First-principles data

- Si(110) with a monolayer of H (one on each outermost Si atom), etch step (*Si)(*SiH)2SiH + HCl(g) → (*Si)(*SiH)SiHCl + *SiH2 (HCl breaking the Si-Si chain bond), supercell cross-section 1.25 nm²: rev-vdW-DF2//r2SCAN+rVV10 (remark: not checked against measurements) adsorption energy before reaction (negative if bound) -0.15 eV, reaction energy (from the separated reactants to the product) 0.13 eV